We ran r²SCAN+rVV10 on the (001) surface of antipolar orthorhombic (Pbca) HfO2 (long axis a, with water at a chemical potential of -1.0 eV from a free molecule's energy at 0 K, lowest termination found) (remark: not checked against measurements) and found that its water coverage is 9.6 H2O per nm².
When the exposed (100) plane of monoclinic Hf0.5Zr0.5O2 (P21/c) (with water at a chemical potential of -1.0 eV from a free molecule's energy at 0 K, lowest termination found) is calculated with r²SCAN+rVV10 (remark: not checked against measurements), the water coverage is 7.3 H2O per nm².